With DFT (r2SCAN), we obtain for the PbCa6N2Se(110) surface [Fm-3m] a surface energy of 0.90 J/m².

Calculations on the (100) surface plane of actinium nitride (AcN) [Fm-3m] with DFT (r2SCAN) yield a surface energy of 0.52 J/m².